Computed values

formula, symmetry, case, functional, remark, reciprocal of the direction-averaged inverse hole effective mass [m₀]
GaAl4PAs4, Imm2, -, HLE17, -, 0.282
LiSc2BiO6, "R3, rhombohedral", -0.75% biaxial strain in the (0001) plane, PBEsol, doubtful, 1.929
C10H9IN2O, "P-1, triclinic", -, r2SCAN+D3(BJ), -, 2.969
krypton, "P6_3/mmc, hexagonal", +2% uniaxial strain along [1-100], HSE06+D3, doubtful, 3.148
Mg5Hg2Se7, "R3m, rhombohedral", -, PBEsol, -, 0.212
Zn5HgSiO8, "Immm, orthorhombic", -, r²SCAN, doubtful, 0.736
CoSb2-type iridium pernitride, -, -, GLLB-SC, -, 0.374
Cd5S4Te, "I-4, tetragonal", -, r²SCAN, -, 0.339
C3H12AlN, R3m, -, HSE06+D3, doubtful, 3.598
WMoO6, "R3m, rhombohedral", -1.5% biaxial strain in the (0001) plane, r²SCAN, doubtful, 1.639
NiAs-type beryllium selenide, -, at 2 GPa, LDA, -, 0.395
S2As2O9, "P2_1/c, monoclinic", at 0.5 GPa, rVV10, -, 2.293